Calculated properties

With MACE-MPA-0 (machine-learned potential), we obtain for Hf5Ga2C3 [R-3m] (+1.6% biaxial strain in the (10-10) plane, other dimensions held) an energy difference ΔE with respect to the unstrained lattice of 7.623 meV/atom and a mean in-plane normal stress in the tension-positive convention of 4.701 GPa.